crystal, space group, case, experimental value, theory, remark, result
CoCrS2, No. 115, for T = 600 K, -, r²SCAN+rVV10, "metallic, and in good metals electrons carry most of the heat; the lattice part leaves out scattering by electrons, so may be too high", κ_L 10 W/(m K); lattice thermal conductivity κ_pure of isotopically pure material 10 W/(m K); lattice thermal conductivity including grain-boundary scattering (100 nm grains) 6.2 W/(m K); lattice thermal diffusivity α_L 4.5 mm²/s; constant-volume heat capacity 2.24 MJ/(m³ K); anharmonic phonon linewidth as a percentage of phonon frequency (weighted by heat capacity) 2.9
Sc4Se5S, C2/m, at 600 K, -, r²SCAN, -, κ_L 1.8 W/(m K); lattice thermal conductivity κ_pure of isotopically pure material 1.8 W/(m K); lattice thermal conductivity including grain-boundary scattering (100 nm grains) 1.4 W/(m K); lattice thermal diffusivity α_L 1.0 mm²/s; constant-volume heat capacity 1.71 MJ/(m³ K); anharmonic phonon linewidth as a percentage of phonon frequency (weighted by heat capacity) 4.6
Ti(PO4)F, No. 15, for T = 300 K, -, r²SCAN, -, "lattice thermal conductivity κ_L in the a direction 10 W/(m K); b-direction phonon thermal conductivity k_ph 3.6 W/(m K); κ_L,c 8.6 W/(m K)"
Zn2SiO5, No. 44, for T = 600 K, -, r²SCAN, -, κ_L 1.9 W/(m K); lattice thermal conductivity κ_pure of isotopically pure material 1.9 W/(m K); lattice thermal conductivity including grain-boundary scattering (100 nm grains) 1.5 W/(m K); lattice thermal diffusivity α_L 0.70 mm²/s; constant-volume heat capacity 2.72 MJ/(m³ K); anharmonic phonon linewidth as a percentage of phonon frequency (weighted by heat capacity) 8.0
RbScO2, No. 194, for T = 300 K, -, r²SCAN, -, κ_L 9.0 W/(m K); lattice thermal conductivity κ_pure of isotopically pure material 9.0 W/(m K); lattice thermal conductivity including grain-boundary scattering (100 nm grains) 6.4 W/(m K); lattice thermal diffusivity α_L 3.8 mm²/s; constant-volume heat capacity 2.38 MJ/(m³ K); anharmonic phonon linewidth as a percentage of phonon frequency (weighted by heat capacity) 2.4
tetragonal lutetium lithium fluoride, -, for T = 300 K, "thermal conductivity 6 W/(m K) (scheelite, 300 K)", r²SCAN, -, κ_L 5.3 W/(m K); lattice thermal conductivity κ_pure of isotopically pure material 5.3 W/(m K); lattice thermal conductivity including grain-boundary scattering (100 nm grains) 3.5 W/(m K); lattice thermal diffusivity α_L 1.8 mm²/s; constant-volume heat capacity 3.02 MJ/(m³ K); anharmonic phonon linewidth as a percentage of phonon frequency (weighted by heat capacity) 2.3
Ba2CrS3, No. 62, for T = 300 K, -, r²SCAN+rVV10, -, κ_L 1.8 W/(m K); lattice thermal conductivity κ_pure of isotopically pure material 1.9 W/(m K); lattice thermal conductivity including grain-boundary scattering (100 nm grains) 1.4 W/(m K); lattice thermal diffusivity α_L 1.3 mm²/s; constant-volume heat capacity 1.46 MJ/(m³ K); anharmonic phonon linewidth as a percentage of phonon frequency (weighted by heat capacity) 2.0
scandium trichloride, No. 148, for T = 600 K, -, r²SCAN+rVV10, -, κ_L 1.3 W/(m K); lattice thermal conductivity κ_pure of isotopically pure material 1.3 W/(m K); lattice thermal conductivity including grain-boundary scattering (100 nm grains) 1.2 W/(m K); lattice thermal diffusivity α_L 0.82 mm²/s; constant-volume heat capacity 1.59 MJ/(m³ K); anharmonic phonon linewidth as a percentage of phonon frequency (weighted by heat capacity) 5.7
ZnCo2SbO6, No. 1, for T = 300 K, -, r²SCAN+U, -, κ_L 6.2 W/(m K); lattice thermal conductivity κ_pure of isotopically pure material 6.3 W/(m K); lattice thermal conductivity including grain-boundary scattering (100 nm grains) 4.2 W/(m K); lattice thermal diffusivity α_L 2.1 mm²/s; constant-volume heat capacity 3.01 MJ/(m³ K); anharmonic phonon linewidth as a percentage of phonon frequency (weighted by heat capacity) 2.0
Ba4MgSi2N6, No. 70, for T = 300 K, -, r²SCAN, -, κ_L 2.9 W/(m K); lattice thermal conductivity κ_pure of isotopically pure material 3.0 W/(m K); lattice thermal conductivity including grain-boundary scattering (100 nm grains) 2.5 W/(m K); lattice thermal diffusivity α_L 1.6 mm²/s; constant-volume heat capacity 1.82 MJ/(m³ K); anharmonic phonon linewidth as a percentage of phonon frequency (weighted by heat capacity) 2.4
AlCrO3, No. 148, for T = 600 K, -, r²SCAN+U, -, "lattice thermal conductivity κ_L in the a direction 13 W/(m K); b-direction phonon thermal conductivity k_ph 13 W/(m K); κ_L,c 14 W/(m K)"
double perovskite Sr2GdSbO6, -, for T = 300 K, -, r²SCAN, -, "lattice thermal conductivity κ_L in the a direction 3.0 W/(m K); b-direction phonon thermal conductivity k_ph 3.1 W/(m K); κ_L,c 3.0 W/(m K)"